First-principles data

When an interstitial O2 molecule in amorphous InGaZnO4 (cooled at 3 K/ps) (Fermi level at the conduction band minimum, against O2 gas) is calculated with HISS (remark: a learned potential made the glass; not checked against measurements, and a related check on crystals missed; without dispersion), the site-to-site standard deviation of the formation energy E_f in the 0 charge state (sites beside voids) is 0.25 eV, the site-to-site standard deviation of the formation energy E_f in the -1 charge state (sites beside voids) is 0.25 eV and the site-to-site standard deviation of the formation energy E_f in the -2 charge state (sites beside voids) is 0.36 eV.